With DFT (r2SCAN), we obtain for monoclinic copper indium oxide (Cu₃In₃O₈) (P2₁/c) (temperature: 300 K) a phonon frequency below which 50% of the heat is carried for a grain size of 100 nm of 69 cm^-1 and a phonon frequency below which 90% of the heat is carried for a grain size of 100 nm of 178 cm^-1.
With r2SCAN+U, we obtain for monoclinic ferrous carbonate (C2/c) (temperature: 300 K) a phonon frequency below which 50% of the heat is carried for a grain size of 100 nm of 119 cm^-1 and a phonon frequency below which 90% of the heat is carried for a grain size of 100 nm of 237 cm^-1.
Calculations on CsSmCdTe3 (Cmcm) (at 300 K) with r2SCAN+rVV10 yield a phonon frequency below which 50% of the heat is carried for a grain size of 100 nm of 33 cm^-1 and a phonon frequency below which 90% of the heat is carried for a grain size of 100 nm of 87 cm^-1.
With DFT (r2SCAN), we obtain for rhombohedral magnesium chromium titanium sulfide (Mg₂Cr₃TiS₈) (R3̄m) (temperature: 300 K) a phonon frequency below which 50% of the heat is carried for a grain size of 100 nm of 79 cm^-1 and a phonon frequency below which 90% of the heat is carried for a grain size of 100 nm of 209 cm^-1.
Calculations on monoclinic Ag₃GeP₇ (P2₁/m) (temperature: 600 K) with DFT (r2SCAN) yield a phonon frequency below which 50% of the heat is carried for a grain size of 100 nm of 40 cm^-1 and a phonon frequency below which 90% of the heat is carried for a grain size of 100 nm of 123 cm^-1.
With DFT (r2SCAN), we obtain for tetragonal silver copper aluminum sulfide (AgCuAl₂S₄) (I4̄2m) (temperature: 600 K) a phonon frequency below which 50% of the heat is carried for a grain size of 100 nm of 116 cm^-1 and a phonon frequency below which 90% of the heat is carried for a grain size of 100 nm of 245 cm^-1.
Calculations on tetragonal titanium iron platinum antimonide (Ti₂FePtSb₂) (I4̄2d) (temperature: 300 K) with DFT (r2SCAN) yield a phonon frequency below which 50% of the heat is carried for a grain size of 100 nm of 71 cm^-1 and a phonon frequency below which 90% of the heat is carried for a grain size of 100 nm of 176 cm^-1.
Calculations on trigonal lithium hexathiohypodiphosphate (P3̄m1) (temperature: 300 K) with DFT (r2SCAN) yield a phonon frequency below which 50% of the heat is carried for a grain size of 100 nm of 68 cm^-1 and a phonon frequency below which 90% of the heat is carried for a grain size of 100 nm of 217 cm^-1.
Calculations on rhombohedral magnesium manganese titanium oxide (MgMnTi₂O₆) (R3) (temperature: 300 K) with r2SCAN+U yield a phonon frequency below which 50% of the heat is carried for a grain size of 100 nm of 103 cm^-1 and a phonon frequency below which 90% of the heat is carried for a grain size of 100 nm of 287 cm^-1.
Calculations on monoclinic barium palladium sulfide (BaPd₂S₄) (P2₁/m) (temperature: 300 K) with DFT (r2SCAN) yield a phonon frequency below which 50% of the heat is carried for a grain size of 100 nm of 50 cm^-1 and a phonon frequency below which 90% of the heat is carried for a grain size of 100 nm of 166 cm^-1.
Calculations on CaSi2B2O8 (Pnma) (at 300 K) with DFT (r2SCAN) yield a phonon frequency below which 50% of the heat is carried for a grain size of 100 nm of 100 cm^-1 and a phonon frequency below which 90% of the heat is carried for a grain size of 100 nm of 350 cm^-1.
With r2SCAN+rVV10, we obtain for tetragonal CuSbAs₂ (I4̄2d) (temperature: 600 K) a phonon frequency below which 50% of the heat is carried for a grain size of 100 nm of 51 cm^-1 and a phonon frequency below which 90% of the heat is carried for a grain size of 100 nm of 101 cm^-1.
Calculations on spinel hafnium(IV) nitride (temperature: 600 K) with DFT (r2SCAN) yield a phonon frequency below which 50% of the heat is carried for a grain size of 100 nm of 84 cm^-1 and a phonon frequency below which 90% of the heat is carried for a grain size of 100 nm of 302 cm^-1.
With r2SCAN+rVV10, we obtain for tetragonal magnesium indium telluride (I4̄) (temperature: 600 K) a phonon frequency below which 50% of the heat is carried for a grain size of 100 nm of 30 cm^-1 and a phonon frequency below which 90% of the heat is carried for a grain size of 100 nm of 57 cm^-1.
With r2SCAN+rVV10, we obtain for rhombohedral In₆Se₃S₂ (R3̄m) (temperature: 300 K) a phonon frequency below which 50% of the heat is carried for a grain size of 100 nm of 41 cm^-1 and a phonon frequency below which 90% of the heat is carried for a grain size of 100 nm of 111 cm^-1.
With r2SCAN+rVV10, we obtain for trigonal Nb₃SBr₇ (P3m1) (temperature: 600 K) a phonon frequency below which 50% of the heat is carried for a grain size of 100 nm of 43 cm^-1 and a phonon frequency below which 90% of the heat is carried for a grain size of 100 nm of 92 cm^-1.
With r2SCAN+U, we obtain for monoclinic vanadium(IV) carbonate (P2₁/c) (temperature: 300 K) a phonon frequency below which 50% of the heat is carried for a grain size of 100 nm of 92 cm^-1 and a phonon frequency below which 90% of the heat is carried for a grain size of 100 nm of 261 cm^-1.
Calculations on AgMgGaSe3 (Cm) (at 300 K) with r2SCAN+rVV10 yield a phonon frequency below which 50% of the heat is carried for a grain size of 100 nm of 51 cm^-1 and a phonon frequency below which 90% of the heat is carried for a grain size of 100 nm of 130 cm^-1.
With DFT (r2SCAN), we obtain for monoclinic KSmP₂S₆ (P2₁) (temperature: 300 K) a phonon frequency below which 50% of the heat is carried for a grain size of 100 nm of 33 cm^-1 and a phonon frequency below which 90% of the heat is carried for a grain size of 100 nm of 72 cm^-1.
Calculations on rhombohedral ordered CdSe₀.₂S₀.₈ (R3m) (temperature: 300 K) with r2SCAN+rVV10 yield a phonon frequency below which 50% of the heat is carried for a grain size of 100 nm of 46 cm^-1 and a phonon frequency below which 90% of the heat is carried for a grain size of 100 nm of 109 cm^-1.
Calculations on trigonal Ce₂(CN₂)N₂ (P3̄m1) (temperature: 300 K) with DFT (r2SCAN) yield a phonon frequency below which 50% of the heat is carried for a grain size of 100 nm of 99 cm^-1 and a phonon frequency below which 90% of the heat is carried for a grain size of 100 nm of 174 cm^-1.
With DFT (r2SCAN), we obtain for monoclinic calcium copper selenite (C2/c) (temperature: 300 K) a phonon frequency below which 50% of the heat is carried for a grain size of 100 nm of 68 cm^-1 and a phonon frequency below which 90% of the heat is carried for a grain size of 100 nm of 205 cm^-1.
With DFT (r2SCAN), we obtain for monoclinic LaPN₂ (C2/c) (temperature: 600 K) a phonon frequency below which 50% of the heat is carried for a grain size of 100 nm of 65 cm^-1 and a phonon frequency below which 90% of the heat is carried for a grain size of 100 nm of 229 cm^-1.
With DFT (r2SCAN), we obtain for cubic intermetallic NbNiIn (F4̄3m) (temperature: 600 K) a phonon frequency below which 50% of the heat is carried for a grain size of 100 nm of 94 cm^-1 and a phonon frequency below which 90% of the heat is carried for a grain size of 100 nm of 179 cm^-1.